| crystal | system | functional | remark | net Bader charge of the silicon atom in the ground state [e] | Bader charge on Si in the core-hole state, including the charge of the hole [e] |
|---|---|---|---|---|---|
| silanol-terminated SiO2 (α-cristobalite, (101) face) with 4.9 single ≡Si–OH sites per nm² | surface Si atom (bonded to 3 O, and to S of the adsorbate; 1.8 Å below the adsorbate-free surface's top heavy atom) beside the adsorbed product of the step OH* + EtSH → SEt* + H2O, θ = 0.61 nm⁻² | r2SCAN on r2SCAN+rVV10 geometries | the product may have lower forms | 3.11 | 2.90 |